Calculated properties

## α-cristobalite SiO2 (101) with silanol number α_OH = 4.9 nm⁻² (single silanols), O atom (in C6H20HfLaN3O2; bonded to Hf and La) of the adsorbed product of the step La-O-H* + Hf(NMe2)4 → La-O-Hf(NMe2)3* + HNMe2 (earlier: LaCp3 binds at O-H and loses Cp as CpH, then H2O replaces the grafted group's Cp with OH, releasing CpH (twice)), surface coverage 0.61 nm⁻²
r²SCAN on r²SCAN+rVV10 geometries results
remark: the product may have lower forms
ground-state Bader charge of O: -1.21 e
Bader atomic charge q(O) in the core-hole final state, hole charge counted: -0.73 e
increase in the adsorbate's Bader electron population with the core hole (an overestimate of the charge transfer): 0.13

## Al3Zr [I4/mmm, no. 139], Zr-rich by 0.2 at.%, D0_23 phase
PBEsol + transition-state theory with r²SCAN vibrations results
remark: the same calculation in r2SCAN missed its lab check on diffusion in compounds; a lower path may exist
E_a(Al, ⊥ c, 300 °C) for net transport, non-tracer: 2.18 eV
log10 D of Al (D in cm²/s, net transport, not tracer) at 100 °C, perpendicular to the c axis: -32.1
log10 D of Al (D in cm²/s, net transport, not tracer) at 300 °C, perpendicular to the c axis: -21.9
log10 D of Al (D in cm²/s, net transport, not tracer) at 400 °C, perpendicular to the c axis: -19.0